DFT results

Within MS0, Cd3MgZn2Se5Te (Cm) (remark: doubtful: it includes the strain energy of another functional's geometry) is found to have an alloy formation enthalpy from the Cm parent compounds Cd3Zn3Se5Te and Cd3Mg3Se5Te of -9.738 meV/atom.